DFT results

Crystal  Space group  Case  Theory  Remark  Result
KSrRhH6(110) slab  F-43m  5.4 Å film  r2SCAN  -  E_surf 0.40 J/m²
MnPd2O6  P-31m  -  HSE06  -  calculated largest energy gap near the Fermi level 2.597 eV; calculated HOMO-LUMO gap 2.597 eV; largest on-site spin moment 2.828 Bohr magnetons
Mg4Pt2Ag  R-3m  (10-11) surface, 11.5 Å film  LDA+SOC  -  vacuum work function 3.69 eV
Ti3MoSi4  Cmc2_1  -  MS-PBEl  -  DOS within ~0.4 eV of EF 0.560 states/eV per atom
La3Rh2In3(10-10) slab  P-62m  19.8 Å film  r2SCAN  -  average nearest-neighbor distance ⟨dNN⟩ 2.920 Å; distance between the top and bottom atomic planes of the slab 18.99 Å; shortest interatomic distance 2.710 Å
W2Sb3  C2/m  -  r2SCAN  -  cell volume per atom 21.4 Å³ per atom
ordered PbS0.75Se0.25  P2_1/m  -  PET-OMat-S (machine-learned potential)  -  cell volume per atom 27.8 Å³ per atom
ordered Sc0.375In0.375Al0.25N  P3m1  In_Al^0 (site 2 of 2), 32-atom cell, from the pure elements  HSE06  doubtful: it includes the strain energy of another functional's geometry  ΔEf 3.20 eV
Ca2Pd3Si  R-3m  V_Pd^0, 24-atom cell  r2SCAN  -  mean outward NN displacement Δr around the defect -0.007 Å; largest atomic shift in the host crystal 0.120 Å
Mg2La8In(001) slab  C2/m  15.2 Å film  SOGGA  -  DOS within ~0.2 eV of EF 1.246 states/eV per atom
Pt2AuZn7  P3m1  Al substituting for Pt (8-fold site), 1 in 6  r²SCAN+rVV10  doubtful  DOS within ~0.4 eV of EF 0.273 states/eV per atom
fluorite-type UN2(111) slab  -  12.1 Å film  r2SCAN  -  ionisation energy 5.62 eV
SrMgO2  P3_121  -  r2SCAN  -  cell volume per atom 15.3 Å³ per atom
AgZnInSe3  Cm  -  HSE06  -  calculated lowest direct band-gap energy E_dir 0.930 eV
TiV2Si6  C222  -  PBEsol  -  min. optical phonon freq. at Γ (imag. as negative) 137.4 cm-1
Ag4Cu3  R3m  neutral Cu vacancy (site 1 of 3), 28-atom cell, Ag-rich  r²SCAN+D3(BJ)  doubtful: it includes the strain energy of another functional's geometry  ΔEf 1.14 eV